First-principles data

r2SCAN+rVV10 on rescaled r2SCAN geometries run on TiSi2 (Fddd), O diffusing interstitially (remark: not checked against measurements; reaching this path from the most stable site may cost more) finished: E_m (3D diffusion, without ZPE) = 0.58 eV, E_m for 3D diffusion (incl. r2SCAN ZPE) = 0.55 eV
r2SCAN+rVV10 on rescaled r2SCAN geometries run on Al3Sc (Pm-3m), S diffusing interstitially (remark: not checked against measurements) finished: E_m (3D diffusion, without ZPE) = 0.90 eV, E_m for 3D diffusion (incl. r2SCAN ZPE) = 0.91 eV